| Crystal | Space group | System | Method | Electron band mass [m_e] |
|---|---|---|---|---|
| HfZrSi2O8 | C222 | constrained to the HfZrTi2O8 lattice | DFT (PBE) | 0.50 |
| MgGeNP | P3m1 | -1% [11-20] uniaxial strain | LAK | 0.34 |
| Ba2SrHf3O9 | Pmm2 | - | vdW-DF-cx | 0.46 |
| hexagonal Na3Sb | P63/mmc | +0.75% biaxial strain in the (0001) plane | DFT (PBEsol) | 0.06 |